DFT results

When gaseous VCl3(SH) (name: trichloro(sulfanyl)vanadium) is calculated with ωB97X-D3(BJ), the centre-to-ligand V–Cl distance is 2.129 Å, the vanadium–sulfur distance is 2.168 Å, the smallest Cl–V–Cl bond angle is 111 °, the max. bond angle Cl-V-Cl is 115 °, the narrowest Cl–V–S angle is 102 ° and the widest Cl–V–S angle is 108 °. We ran ωB97X-D3(BJ) on gaseous VCl3(SH)⁻ (triplet, anion of: trichloro(sulfanyl)vanadium) and found that its centre-to-ligand V–Cl distance is 2.240 Å, its vanadium–sulfur distance is 2.296 Å, its smallest Cl–V–Cl bond angle is 110 °, its max. bond angle Cl-V-Cl is 111 °, its narrowest Cl–V–S angle is 103 ° and its widest Cl–V–S angle is 111 °. We ran ωB97X-D3(BJ) on the post-reaction complex of the ligand exchange VOCl3 + AlH3 → VH(O)Cl2 + AlH2Cl in the gas phase (singlet) and found that its vanadium–chlorine distance for the bond that the reaction cleaves is 4.03 Å, its vanadium-chlorine bond order from Mayer analysis for the bond that the reaction breaks is 0.00, its aluminum–hydrogen distance for the bond that the reaction cleaves is 2.85 Å, its aluminum-hydrogen bond order from Mayer analysis for the bond that the reaction breaks is 0.02, its distance between the V and H atoms that become bonded in the reaction is 1.57 Å and its vanadium-hydrogen bond order from Mayer analysis for the bond that the reaction forms is 0.88. When the vapor-phase ligand metathesis of VCl4 with AlH3 giving VHCl3 and AlH2Cl is calculated with ωB97X-D3(BJ), the distance between the V and Cl atoms of the reacting bond in the first reactant is 2.12 Å, the first-reactant Mayer bond order for the V–Cl bond that undergoes reaction is 1.20, the V Hirshfeld charge (first reactant) is 0.34 e, the R_Al–H (reacting bond in reactant 2) is 1.59 Å, the Al-H Mayer BO (reacting bond, reactant 2) is 0.95 and the q_Hirshfeld(Al) in reactant 2 is 0.49 e. We ran ωB97X-D3(BJ) on the bimolecular gas-phase insertion step SiH2 + VOCl3 → VO(SiH2Cl)Cl2 (remark: a species has a lower, rearranged form) and found that its r_V–Cl (broken bond, product geometry) is 3.64 Å, its Mayer bond index for the cleaved V-Cl bond in the product is 0.04, its newly formed V–Si bond distance in the product is 2.43 Å, its Mayer bond order (MBO) of the newly formed V–Si bond in the product is 0.88, its newly formed Si–Cl bond distance in the product is 2.04 Å and its Mayer bond order (MBO) of the newly formed Si–Cl bond in the product is 1.16. We ran PBE0-D3(BJ) on gaseous VCl3(NEt2) and found that its r(V-Cl) between the central atom and the ligand is 2.160 Å, its r(V-N) between the central atom and the ligand is 1.782 Å, its q_IAO of the central V is 1.19 e and its q_Bader(V), central atom is 1.87 e. When the vapor-phase ligand metathesis of VOCl3 with Zn(C2H5)2 giving VO(C2H5)Cl2 and Zn(C2H5)Cl is calculated with ωB97X-D3(BJ), the distance between the V and Cl atoms of the reacting bond in the first reactant is 2.12 Å, the first-reactant Mayer bond order for the V–Cl bond that undergoes reaction is 1.12, the V Hirshfeld charge (first reactant) is 0.45 e, the R_Zn–C (reacting bond in reactant 2) is 1.96 Å, the Zn-C Mayer BO (reacting bond, reactant 2) is 0.97 and the q_Hirshfeld(Zn) in reactant 2 is 0.48 e.